1. amorphous In-Ga oxide (In:Ga = 2:1), O atom (bonded to 2 In and 1 Ga; 3.37 Å from the defect) at an O vacancy holding two H (charge 0; as two H on metals; the missing O was bonded to 2 In and 2 Ga; nearest metals Ga at 2.0 Å, Ga at 2.0 Å, In at 2.6 Å, In at 2.6 Å and Ga at 3.5 Å): LAK on r2SCAN geometries (remark: such values missed their lab check; a learned potential made the glass) quadrupole coupling C_Q of ¹⁷O 4.53 MHz